When an O atom (bonded to 1 In, 1 Ga and 1 Zn; 2.92 Å from the defect) at an O vacancy holding one H (charge -1; as H on metal; the missing O was bonded to 1 In, 2 Ga and 1 Zn; nearest metals Ga at 1.8 Å, In at 2.5 Å, Ga at 2.5 Å, Zn at 2.7 Å and Zn at 2.9 Å) in low-density a-InGaZnO4 (ρ = 5.53 g/cm³) is calculated with HSE06 on r2SCAN geometries (remark: such values missed their lab check; a learned potential made the glass; it may ionize in a larger cell; metals trap two of the electrons, and in HSE06 such forms are almost never as stable as charge +1; includes a lasting rearrangement of the glass), the quadrupole coupling C_Q of ¹⁷O is -4.83 MHz.
We ran B2GP-PLYP-D3(BJ)//ωB97X-D3(BJ) on the gas-phase dissociative ionization e⁻ + ZrCl2(NMe2)2 → ZrCl(NMe2)2⁺ + Cl + 2 e⁻ (remark: not checked against measurements) and found that its thermochemical threshold energy at 0 K is 11.14 eV.